When SnAg [Cmcm] is calculated with optPBE-vdW, the V/N is 23 Å³ per atom.
When Ag2GeSiTe4 [Fmm2] (-2% uniaxial strain along [001]) is calculated with DFT (PBEsol), the V/N is 29 Å³ per atom.